1. RuAl (space group Pm$\bar{3}$m), Ru vacancy: DFT (PBEsol) (remark: the same calculation in r2SCAN missed its lab check on diffusion in compounds; uses lower magnetic states in which it wasn't relaxed) migration barrier 2.22 eV, activation energy of diffusion, formation plus migration (stoichiometric crystal at 300 °C) 3.81 eV
2. α-quartz SiO2(0001) with 9.7 geminal silanols per nm², etch step (*O)2Si(OH)2 + HF(g) + HF(g) → (*O)SiF(OH)2 + *OH + HF(g) (HF breaking the Si-O back bond, with a second HF as the proton's relay), 1.44 nm² cell: rev-vdW-DF2//r2SCAN+rVV10 (remark: not checked against measurements; a better way to the gas may need less) desorption energy of the gaseous product 0.38 eV
3. WI$_{3}$ on W(110): r2SCAN+rVV10//rev-vdW-DF2 (remark: the same calculation in rev-vdW-DF2 missed its lab check; a bond is so stretched that an adsorbate may be little more than its pieces; some starts fell apart, so it may be short-lived) adsorption energy (negative if bound) -7.72 eV, formation energy (against W(s), HI(g) and H2(g)) -6.10 eV
4. Cu3Au-type TiIr$_{3}$, single-crystalline, (110) top surface, I ∥ [001], specularity parameter p = 0 at all surfaces: r2SCAN + a Boltzmann size-effect model (remark: not checked against measurements; its bulk resistivity comes from a calculation that missed its lab check) square-wire resistivity at 295 K (5 nm wide) 30.6 μΩ cm, square-wire resistivity at 295 K (10 nm wide) 21.5 μΩ cm, square-wire resistivity at 295 K (20 nm wide) 16.9 μΩ cm
5. freestanding (010)-oriented brookite (Pbca) TiO$_{2}$ film 6 cation layers thick, 9.2 x 5.4 x 5.1 Å reference cell for hkl, uncovered surfaces: one-shot HSE06 on r2SCAN+rVV10 orbitals and geometries (remark: not checked against measurements; the k-mesh can miss a band edge) ionisation energy (mean of both faces) 8.27 eV
6. antipolar orthorhombic Hf$_{0.5}$Zr$_{0.5}$O$_{2}$ (space group Pbca) with substitutional germanium at 6.25% of cation sites and charge-uncompensated vacancies at 3.12% of O sites, cell and ions relaxed to zero stress, single Hf$_{15}$Zr$_{15}$Ge$_{2}$O$_{62}$ SQS cell: r2SCAN+rVV10 (remark: not checked against measurements) energy relative to the polar Pca21 phase -7.7 meV per formula unit
7. Mo$_{3}$Al(211) slab (space group Pm$\bar{3}$n), outer planes as cut: Al2Mo2/Mo2/Mo2/Al2Mo2 at depths of 0.0/0.5/1.5/2.0 Å: r2SCAN+rVV10//rev-vdW-DF2 (remark: not checked against measurements) surface energy (at mid-range chemical potentials) 3.51 J/m²
8. Rh$_{2}$Si(001) slab (space group Pnma), outer planes as cut: Rh/Si/Rh/Rh at depths of 0.0/0.7/0.9/2.0 Å, axes: 5.5 × 3.9 × 7.4 Å: optB88-vdW//rev-vdW-DF2 (remark: not checked against measurements) surface energy 2.21 J/m²
9. YBi$_{2}$Cu$_{2}$O$_{4}$Se$_{2}$ (space group I4/mmm), r2SCAN-relaxed structure: PBEsol + Boltzmann transport with a constant mean free path (remark: the same calculation in r2SCAN missed its lab check; so anisotropic that a polycrystal's value can lie far from the mean) apparent carrier density from the size of the mean Hall coefficient at 295 K 0.727 ×10²² cm⁻³, Hall mobility at 295 K per nm of mean free path 1.87 cm²/(V s)
10. HF$_{2}$⁻-induced splitting of the Si–N bond of the water-solvated silicon nitride cluster Si(NH$_{2}$)$_{3}$-NHSiH$_{3}$, explicit solvation by 3 further H2O, 1 mol dm⁻³ etchant, by an associative mechanism: ωB97M-V/C-PCM//B3LYP-D4 (remark: this method missed its lab check; probably overstates the barrier, as another protonated group would leave first; ωB97M-V's Si-N barriers are far below those from measured etch rates) Gibbs energy barrier at 25 °C (largest rise from the reactants or any minimum reached first) 67.2 kJ/mol, log10 of the Eyring rate per bond in s⁻¹ (25 °C, 1 mol/L of etchant) 1.0
11. CCHCHCCCHO* + O* → CCHCHCCCO* + OH* step on the (111) surface of Mo: rev-vdW-DF2 (remark: not checked against measurements) reaction energy (each species adsorbed separately) 0.35 eV
12. gas-phase dissociative electron attachment e⁻ + TaO(OMe) → Ta(OMe)⁻ + O: CCSD(T)//ωB97X-D3(BJ) (remark: not checked against measurements) thermochemical threshold energy at 0 K 7.87 eV
13. atomic F adsorbed on Ru/Si-terminated CsCl-type RuSi(110): rev-vdW-DF2 (remark: this method missed its lab check) adsorption energy (negative if bound) -4.70 eV, formation energy (against HF(g) and H2(g)) -0.81 eV
14. aqueous-phase [Fe(HCO$_{3}$)(OH)(H$_{2}$O)$_{4}$]+, octahedral, sextet, ligand bound by 1 O, protonated at O; ligand, in any protonation state: carbonate: B3LYP-D4/C-PCM with 12 explicit outer waters mean bond length from Fe to the ligand's O 1.998 Å, mean bond length from Fe to hydroxide 1.902 Å, mean bond length from Fe to water 2.107 Å, number of hydrogen bonds donated to the outer waters 8, number of hydrogen bonds accepted from the outer waters 5
15. gas-phase ion-pair dissociation e⁻ + OsOF$_{3}$ → OsOF$_{2}$⁺ + F⁻ + e⁻: ωB97M-V//ωB97X-D3(BJ) (remark: not checked against measurements) thermochemical threshold energy at 0 K 10.08 eV
16. amorphous 1:1:4 indium-gallium-zinc oxide, hydroxyl's O at interstitial H (charge -1; with two electrons trapped on metals): HSE06 ΔSCF on r2SCAN geometries (remark: a learned potential made the glass; most sites may ionize in a larger cell; some sites aren't minima in HSE06; some sites include a lasting rearrangement of the glass; most sites are probably less stable than at charge +1) scatter (1σ) of the core-level O 1s binding-energy shift (over 16 sites) 0.61 eV
17. isolated slab of 4 cation layers cleaved from bulk α-Ga$_{2}$O$_{3}$ (corundum, R$\bar{3}$c) along the (11$\bar{2}$0) plane, 5.0 x 5.0 x 13.4 Å reference cell for hkl, uncovered surfaces: r2SCAN+rVV10 (remark: the same calculation in HSE06 missed its lab check; it may have no barrier to the lower form; only metastable; the k-mesh can miss a band edge) ionisation energy (from the bulk band edge, face with the higher vacuum level) 8.64 eV, ionisation energy (from the bulk band edge, face with the lower vacuum level) 8.36 eV
18. Ti3SiC2 (space group P63/mmc), Cu migration by the vacancy mechanism, on Si's site, paired with a vacancy of Si: DFT (r2SCAN) (remark: not checked against measurements) solute-vacancy binding energy (positive if they attract) -0.02 eV
19. amorphous In-Ga-O with In:Ga = 1:1, In atom (bonded to 5 O at 2.06 to 2.22 Å), undefected host, quenched structure no. 1: LAK on r2SCAN geometries (remark: such values missed their lab check, which had only other elements; a learned potential made the glass) quadrupole coupling C_Q of ¹¹⁵In 80 MHz
20. HexSH adsorbed on bare β-Mo2N(001), coverage 0.69 per nm², reacted: split into C6H13S (on Mo) and H (on Mo), 1 S-H bond opened: r2SCAN+rVV10 (remark: this method missed its lab check; the surface is metastable, as it has a lower form; other products may be lower) reactive adsorption energy from the gas (negative if exothermic) -3.38 eV
21. the reaction Ru(cymene)(chd)* → Ru(cyclo[C(CH(CH3)2)CHCHC(CH2)CHCH])(chd)* + H* on Ru(0001) precovered with 0.6 cymene per nm², 1.59 nm² cell, chd: 1,3-cyclohexadiene, cymene: p-cymene: harmonic transition-state theory on rev-vdW-DF2 (remark: this method missed its lab check on clean surfaces' barriers; may be too fast, as any rise to the separated fragments isn't counted) log10 of the forward rate constant in s⁻¹ (200 °C) 9.2, log10 of the forward rate constant in s⁻¹ (300 °C) 9.8, log10 of the forward rate constant in s⁻¹ (400 °C) 10.3
22. amorphous-phase InGaZnO$_{4}$, In atom (neighbours O at 2.07, 2.07, 2.10, 2.12 and 2.48 Å; nearest metal In at 2.98 Å; 2.34 Å from the defect) at interstitial H (charge +1; as a hydroxyl; nearest metals In at 2.3 Å, Ga at 2.4 Å, In at 2.5 Å, Ga at 2.6 Å and Ga at 2.9 Å): DFT (r2SCAN) (remark: not checked against measurements; a learned potential made the glass; without the cell's charged background, about 0.2 eV higher per unit of positive charge; with the core hole its sign may differ) initial-state In 1s binding-energy shift (relative to its element's mean in the defect-free film) 0.27 eV, initial-state In 1s binding-energy shift (relative to the same atom without the defect) 0.50 eV
23. Si DB backed by three O atoms near the Si$_{0.5}$Ge$_{0.5}$(001)/SiO$_{2}$ interface, Si$_{0.5}$Ge$_{0.5}$ strained to Si, 3.6 Å into the amorphous SiO2 from interface 2, total charge 0, reaction: Si• + HF → Si-F + H: hybrid DFT (HSE06) (remark: one path at one site in one model; the released atom ends up bonded, not free; not checked against measurements) energy of the initial state relative to the neutral dangling bond alone and HF in the gas -0.32 eV, energy of the transition state relative to the neutral dangling bond alone and HF in the gas 0.77 eV, reaction energy from separated reactants to separated products -0.99 eV
24. β-phase Si$_{3}$N$_{4}$ (0001) surface with areal densities of 6.0 NH$_{2}$/nm² and 6.0 NH/nm², band of the scissor of NH2 bonded to two Si (one mode per cell) at the reacting site after the step N-MoF5* + NH3 → N-MoF4(NH2)* + HF (earlier: MoF6 binds at N-H and loses F as HF; one surface proton had also moved), A$_{cell}$ = 1.5 nm²: DFT (PBEsol) (remark: not checked against measurements; the product may have lower forms) infrared intensity (per cell, field normal to the surface) 10 km/mol
25. amorphous 2:3:1 indium-gallium-zinc oxide, In atom (neighbours O at 2.12, 2.16, 2.20, 2.27 and 2.45 Å; nearest metal Ga at 3.15 Å; 2.01 Å from the defect) with the most spin in its sphere at an O vacancy (charge +1; the missing O was bonded to 2 In and 2 Ga; nearest metals In at 2.0 Å, In at 2.4 Å, Ga at 2.4 Å, Ga at 2.7 Å and Zn at 3.1 Å): HSE06 on r2SCAN geometries (remark: a learned potential made the glass; it may ionize in a larger cell; this form is never the stable one in HSE06) net s spin on the atom (in its PAW sphere) 0.120 electrons, net p spin on the atom (in its PAW sphere) 0.063 electrons, net d spin on the atom (in its PAW sphere) 0.007 electrons
26. the first intermediate in the aqueous cleavage of the Si-Si bond of Si(OH)-Si under the dimer of a nine-atom cage cut from Si(100) and capped with H (a cluster model of silicon) by F⁻, 3 further explicit waters, etchant at 1 mol/L, associative path; at this point: adduct: ωB97M-V/SMD//B3LYP-D4 Si-Si Wiberg bond order (bond to the leaving group) 0.78, intrinsic atomic orbital charge on the central Si 0.81 e, intrinsic atomic orbital charge on the leaving Si 0.05 e, Si-F Wiberg bond order (new bond) 0.34
27. pair of neutral I and Xe atoms in vacuum, lowest-energy electronic solution found, classical scattering integral over the repulsive part of the pair potential, energy as E$_{CM}$: scalar-relativistic r2SCAN (remark: not checked against measurements) momentum-transfer cross section (at 100 eV) 6.63 Å², momentum-transfer cross section (at 300 eV) 4.04 Å², momentum-transfer cross section (at 1000 eV) 2.20 Å², momentum-transfer cross section (at 3000 eV) 1.15 Å²
28. (2×1) phase of Cl-covered Ge(001), reaction H(g) + Cl* → HCl(g) (abstraction by a radical) at a surface Ge atom, lateral cell area of 2.56 nm²: HSE06-D3(BJ)//r2SCAN+rVV10 (remark: r2SCAN+rVV10 missed its lab check on barriers) activation barrier (from the adsorbed state) 0.14 eV, transition-state energy (relative to the separated reactants) 0.12 eV, reverse barrier (from the adsorbed products) 1.26 eV, overall barrier (largest rise from any state to a later one, desorption included) 0.28 eV
29. hydroxylated monoclinic HfO2(-111), with 2.3 terminal OH and 2.3 bridging OH per nm², band of the antisymmetric C-H stretch of CH3 bonded to Si (6 modes per cell) at the reacting site after the step O-H* + SiMe3Cl → O-SiMe3* + HCl, 1.3 nm² cell: rev-vdW-DF2 (remark: such values missed their lab check in r2SCAN+rVV10; the product may have lower forms) harmonic wavenumber (intensity-weighted mean) 3001 cm-1
30. amorphous In-Ga-Zn oxide (In:Ga:Zn = 3:1:2), Ga atom (with a share of the trapped electrons; neighbours O at 1.86, 1.87 and 1.90 Å; nearest metal In at 2.57 Å; 1.85 Å from the defect) at an O vacancy holding one H (charge -1; as H on metal; the missing O was bonded to 2 In, 1 Ga and 1 Zn; nearest metals Ga at 1.9 Å, Zn at 1.9 Å, In at 2.1 Å, In at 2.3 Å and In at 3.7 Å): DFT (r2SCAN) (remark: a learned potential made the glass; metals trap two of the electrons, and in HSE06 such forms are almost never as stable as charge +1) gain of s electrons in the atom's sphere (relative to the same atom without the defect) 0.07
31. 2-atom magnesium nucleus on the surface of monolayer WSe$_{2}$, putative global minimum, unreacted with the surface: HSE06+D3(BJ)//r2SCAN+rVV10 (remark: the same calculation in r2SCAN+rVV10 missed its lab check; the program warned about an electronic state) binding energy per atom against isolated adatoms (positive if bound) 0.15 eV, energy to detach one atom as an isolated adatom 0.31 eV
32. reaction Al(CH3CH(CH2)CH3)2(CH3CH(CH3)O)* → Al(CH3CH(CH2)CH3)2* + CH3CH(CH3)O* on Al-terminated Al3Ti(110): RPBE//rev-vdW-DF2 activation barrier from the adsorbed reactant 0.63 eV, energy of the transition state relative to the gas-phase reactant 0.32 eV